Crystal	System	Theory	Remark	Result
amorphous ternary oxide containing indium and zinc in a mole ratio of 1 to 3	Zn atom (neighbours O at 1.95, 1.95 and 2.00 Å; H at 1.58 Å; nearest metal Zn at 2.83 Å; 1.58 Å from the defect) at an O vacancy holding two H (charge 0; as two H on metals; the missing O was bonded to 1 In and 3 Zn; nearest metals Zn at 1.9 Å, Zn at 2.1 Å, Zn at 2.2 Å, In at 2.3 Å and Zn at 3.0 Å)	HSE06 ΔSCF on r2SCAN geometries	not checked against measurements; a learned potential made the glass	ΔBE(Zn 2p) relative to the Zn mean in the defect-free film 0.19 eV
gaseous Ru(C7H4BrO2)(acac)2 (C7H4BrO2 has SMILES O=c1ccc(Br)ccc1[O-])	from the crystal with space group P21, 2 formula units per primitive cell	rev-vdW-DF2	-	dipole moment 3.54 D; mean Ru-O bond length 2.003 Å
zinc blende Al0.75Sc0.25N doped with 2.08% La on the cation sites	no applied stress, one SQS realization with cell contents Al35Sc12LaN48	LDA	not checked against measurements	energy referenced to the wurtzite polymorph 105.7 meV per formula unit
clean TiN (100) facet	inhibitor layer of methanesulfonic acid (bound by MeSO3H → CH3SO3* + ½ H2), 1.78 nm² surface unit cell	r2SCAN+rVV10	this method missed its lab check on layers' densities and losses; its electronic state is in doubt	stepwise reaction energy per added molecule for a coverage increase from 5.6 to 6.2 molecules/nm² 3.34 eV
amorphous HfO2 surface with an OH density of 6.7 nm⁻²	reaction O-H* + HfCp2Me2 → O-Hf(C5H5)2Me* + CH4 (HfCp2Me2 = bis(cyclopentadienyl)dimethylhafnium) at a full inhibitor layer of trimethoxy(propyl)silane (bound by Si(nPr)(OMe)3 + H* → SiC5H13O2* + CH4O; 2.5 per nm²), 10 Pa gas pressure, 1.19 nm² cell	transition-state theory on HSE06-D3(BJ)//r2SCAN+rVV10	not checked against measurements; from a constrained structure, not a true saddle; one patch of a glass that a learned potential made; the final products' energy is unknown; with estimated vibrations	log10(r_net / s⁻¹) per site at 150 °C, competing reactions neglected -39.1; log10(r_net / s⁻¹) per site at 250 °C, competing reactions neglected -32.2; log10(r_net / s⁻¹) per site at 350 °C, competing reactions neglected -27.4
splitting of Si3H8* into SiH3SiH2* + SiH3* on the mixed nickel/silicon-terminated NiSi(111) surface	-	RPBE//rev-vdW-DF2	-	transition-state energy referenced to the vapor-phase reactant 1.15 eV
Nb dopant on the Ti sublattice at the (110)-plane 180° domain wall in tetragonal PbTiO3	pseudomorphic to SrTiO3, q = +1, defect coordinates (0.5, 0.5, 0.5) referred to the non-polar parent structure, defect coverage of one per 91 Å² of wall	r2SCAN+rVV10	not checked against measurements; uncorrected for its images' field, which can attract the wall	easier-direction activation barrier for a domain-wall step across the defect 0.299 eV; activation energy for the domain wall to step through the defect (harder direction) 0.301 eV; overall activation energy for the domain wall to cross the defect, easier direction 0.398 eV; overall migration barrier of the domain wall past the defect in the harder direction 0.399 eV
Cl replacing Ni at the coincidence interface of NiAl(110) with O-terminated α-quartz SiO2(0001)	1.74 nm² of interface per solute atom, surface cell ratio 15:8, relative rotation 30°, residual SiO2 strain 2.9% / 0.8%	RPBE	not checked against measurements; an idealized interface, with no sites tried inside the SiO2; the partner has distorted; the solute relaxes over 1 Å off that site	ΔE_seg for the lowest-energy segregation site, bulk NiAl substitutional reference (negative = attractive) -4.72 eV